First-principles data

SiO$_2$ (amorphous, densified), one NH3 molecule, at one cell's lowest site, centred 2.07 Å from the nearest atom of the undisturbed glass, closest contact H to O 1.91 Å, at rest by r2SCAN+rVV10 (remark: the glass is a bond-switching model) => largest harmonic wavenumber of the guest species with the host immobilized 3500 cm⁻¹, ω$_{harm}$ of the guest (2nd highest mode, fixed host) 3370 cm⁻¹, 3rd highest harmonic frequency of the guest (host atoms fixed) 3300 cm⁻¹, 4th highest harmonic frequency of the guest (host atoms fixed) 1630 cm⁻¹, 5th highest harmonic frequency of the guest (host atoms fixed) 1620 cm⁻¹, 6th highest harmonic frequency of the guest (host atoms fixed) 1350 cm⁻¹